Computed values

Q: What does DFT-LDA give for P substituting for O (next to 3 Mg and 3 Zn) in MgZnO2 in C2/m (1 in 16) (remark: doubtful: it includes the strain energy of another functional's geometry)?
A: The substitution energy is 7.38 eV.